First-principles data

Crystal, Symmetry, Case, Functional, Result, observed
tetragonal AgK5S2, I4/mcm, (0 0 1) slab, r²SCAN, surface energy 0.11 J/m², -
monoclinic GaNiO3, P2_1/c, -, r2SCAN+U, magnetic moment 0.20 μB per atom, -
rhombohedral NbAl2LiO6, R3, -, r²SCAN, formation energy -2.99 eV per atom, -
orthorhombic Fe3Mn4Mo, Fmmm, (0 1 0) slab, r²SCAN, surface energy 2.14 J/m², -
rhombohedral Ru2Ni2La2PbBaO12, R-3, -, r²SCAN, bulk modulus 163 GPa, -
tetragonal LiBrF4, P4/nmm, -, r²SCAN, volume 16.8 Å³ per atom, -
monoclinic WSnCoO6, P2, -, r2SCAN+U+rVV10, formation energy -1.95 eV per atom, -
cubic MoNbAlO7, P2_13, -, HSE06+D3, formation energy -2.44 eV per atom, -
Fe2MnSi, Fm-3m, -, r²SCAN, largest atomic moment 2.76 μB; magnetisation 0.00 T; size of the spin polarisation at Fermi level 0.00 %; lead of parallel spins over the best other order -50 meV per magnetic atom, "saturation moment per atom 0.44 μB (L21, spontaneous magnetisation at 4.2 or 5 K)"
orthorhombic CrF, Pnma, -, r2SCAN+U, magnetic moment 0.00 μB per atom, -
orthorhombic ZrSc2PtO6, Cmmm, -, r²SCAN, density 6.53 g/cm³; energy above competing phases 132 meV/atom; cohesive energy 6.68 eV/atom, -
orthorhombic InAlO2H2F4, Imma, -, HSE06, formation energy -2.43 eV per atom, -